DFT results

- cubic Mo in Im-3m, interstitial sulfur atom, under 1 bar each of H2S and H2, if no compound forms: r²SCAN (remark: not checked against measurements) log₁₀ ceq (dissolved S atoms per host atom, T = 100 °C) -58.5, log₁₀ ceq (dissolved S atoms per host atom, T = 400 °C) -33.6, log₁₀ ceq (dissolved S atoms per host atom, T = 800 °C) -21.9
- amorphous In-Zn oxide (In:Zn = 1:3), O atom (neighbours Zn at 2.01 Å (which has 4 O), Zn at 2.03 Å (4 O), Zn at 2.06 Å (5 O), In at 2.24 Å (4 O), Zn at 2.29 Å (5 O); 3.38 Å from the defect) at an O vacancy (charge +1; the missing O was bonded to 2 In and 2 Zn; nearest metals In at 1.8 Å, Zn at 2.3 Å, In at 2.6 Å, Zn at 3.2 Å and Zn at 3.3 Å): HSE06 on r²SCAN geometries (remark: not checked against measurements; a learned potential made the glass; it may ionize in a larger cell; this form is never the stable one in HSE06) isotropic ¹⁷O hyperfine constant a_iso -41.6 MHz, smallest-magnitude principal value of the ¹⁷O hyperfine tensor -34.3 MHz, intermediate-magnitude ¹⁷O A-tensor principal component -34.4 MHz, oxygen-17 principal hyperfine parameter A of largest magnitude -56.1 MHz
- bare W(110), isopropoxodimethylaluminium adsorbed, 1.13 nm² cell: RPBE//r²SCAN+rVV10 (remark: not checked against measurements) molecular adsorption energy (negative if bound) -1.05 eV
- zinc-blende AlAs in F-43m, interstitial hydrogen atom, charge -1: r²SCAN average Bader charge of 2 As atoms 4.6 Å from the defect center -1.94 e, Bader charge on a single Al atom at 4.7 Å from the defect centre 2.00 e
- hydroxylated bixbyite In2O3(111) with 3.4 bridging OH/nm², reaction OH* + EtSH → SEt* + H2O (surface group's replacement), 1.78 nm² cell: r²SCAN+rVV10 zero-point vibrational contribution to ΔE_ads in the pre-reaction state 0.03 eV, zero-point energy correction to the reaction energy from the separated reactants to the separated products 0.00 eV
- gaseous TiCl2Br2, name: dibromodichlorotitanium: ωB97M-V without VV10//ωB97X-D3(BJ) (remark: not checked against measurements) isotropic static electronic polarizability 16.2 Å3
- GaN(0001), with three Cl for every four top Ga atoms, etch step *GaCl2 + *N + HF(g) + HF(g) → *GaCl2-F + *N-H + HF(g) (HF splitting its H-F bond over GaCl2 and N, with a second HF as the proton's relay), 1.05 nm² cell: rev-vdW-DF2//r²SCAN+rVV10 (remark: not checked against measurements; other bonds change too; the polar slab has an unscreened field) overall reaction energy at the most favorable site found, separated reactants to separated products 0.58 eV
- In-Ga-Zn oxide (amorphous, 1:3:6 metal atomic ratio), O atom (bonded to 1 Ga and 2 Zn; 3.73 Å from the defect) at interstitial H (charge -1; as a hydroxyl; nearest metals Zn at 2.5 Å, Zn at 2.5 Å, Zn at 2.6 Å, Zn at 2.8 Å and Zn at 3.0 Å): r²SCAN (remark: such values missed their lab check; a learned potential made the glass; it may ionize in a larger cell; metals trap two of the electrons, and in HSE06 such forms are almost never as stable as charge +1) C_Q(¹⁷O) 5.29 MHz, electric-field-gradient (EFG) asymmetry η 0.12
- methylated amorphous SiO2 with 2.8 Si-CH3/nm² and 1.4 OH/nm² (model of SiOCH), trihydrido(trimethylamine)aluminium adsorbed, 1.45 nm² cell, gas at 10 Pa: transition-state theory on ωB97M-V//r²SCAN+rVV10 (remark: not checked against measurements; one patch of a glass that a learned potential made; the slab may have a lower form) log10 of the fractional coverage of physisorbed or chemisorbed intact molecules in equilibrium with the gas at 250 °C, not counting reactions -5.5
- polar orthorhombic (Pca21) Hf0.5Zr0.5O2 with Sc on 12.5% of the cation sites and compensating vacancies on 3.12% of the O sites, (111) film at 0% biaxial strain, one quasi-random Hf14Zr14Sc4O62 cell: GGA-PBEsol (remark: not checked against measurements) lattice parameter a 5.206 angstrom, lattice parameter b 5.041 angstrom, unit-cell edge c 5.083 angstrom
- vapor-phase elimination of atomic F from GeF(OH)3 to give Ge(OH)3: CCSD(T)//ωB97X-D3(BJ) (remark: not checked against measurements) 0 K bond dissociation energy 5.61 eV
- 4H-SiC, complex of carbon-site oxygen and antisite carbon on the silicon sublattice, 4H polytype, charge +2, Cs symmetry: r²SCAN average C–C bond length over 3 bonds to the defect C 1.525 angstrom, interatomic distance d_O–Si from the defect O, averaged over 3 adjacent Si atoms 1.842 angstrom, total spin moment m_spin 0 μB
- SiCl2F* → SiCl2* + F* on the Si-terminated (10-11) surface of hexagonal MoSi2: r²SCAN+rVV10//rev-vdW-DF2 (remark: the same calculation in rev-vdW-DF2 missed its lab check) forward barrier Ea,fwd, referenced to the adsorbed reactant 0.04 eV
- wurtzite AlN, aluminum vacancy, charge -1, spin 1, about Cs symmetry, nucleus: Al with 4 N at 1.87 to 1.93 Å, 1.87 Å from the atom with the most spin, mean of 2 alike: PBEsol on HSE06 geometries ²⁷Al CQ 6.16 MHz, atomic spin population (Voronoi partitioning) 0.000 electrons
- *HN(CH3)2 → *N(CH3)2 + *H on the Al/Ni-terminated NiAl(110) facet: optB88-vdW//rev-vdW-DF2 (remark: not checked against measurements) surface reaction energy ΔE, each adsorbate in its own cell 0.38 eV
- Aurivillius-phase SrBi2Ta2O9 in Cmc21, strontium-site indium: r²SCAN with HSE06 band edges (remark: this method missed its lab check) maximum stable charge state, q_max 1 e, lowest thermodynamically stable charge state -1 e